Calculated properties

1. Sr₂YN₂ (space group R-3m, rhombohedral): r2SCAN calculated bandgap energy 0.00 eV
2. InO (space group I4/mmm): DD-r2SCANH with spin-orbit coupling calculated bandgap energy 2.34 eV
3. SrZr(BO₃)₂ (space group R-3, rhombohedral): DD-RSH-CAM with spin-orbit coupling calculated bandgap energy 8.66 eV
4. BeB2O4 (space group P21/m): r2SCAN calculated bandgap energy 8.16 eV
5. HfMo₆S₈ (space group R-3, rhombohedral): HSE06 calculated bandgap energy 0.90 eV
6. NaAgZn₄Sc₂O₈ (space group P-3m1, trigonal): HSE06 calculated bandgap energy 2.60 eV
7. radium telluride (space group Fm-3m, cubic): HSE06 calculated bandgap energy 2.59 eV
8. Bi₃S₄Cl (space group R3m, rhombohedral): an optimally tuned hybrid with spin-orbit coupling calculated bandgap energy 1.09 eV
9. KZnGaSi₃As₂Se (space group P3m1, trigonal): HSE06 calculated bandgap energy 0.22 eV
10. AlC₂P (space group I-42d, tetragonal): DD-r2SCANH calculated bandgap energy 2.49 eV
11. PbCdTe₂ (space group I-42d, tetragonal): HSE06 calculated bandgap energy 1.64 eV
12. Ba₈Al₁₆O₃₁ (space group C2, monoclinic): TASK calculated bandgap energy 4.69 eV